DFT results

Calculations on an isolated sheet of Na2InGa3O6 with PET-OMat-S (machine-learned potential) (remark: doubtful: the cell and its end members may not have kept one structure) yield an alloy formation energy referenced to the corresponding InGaO2 and NaGaO2 sheets of -93.01 meV/atom.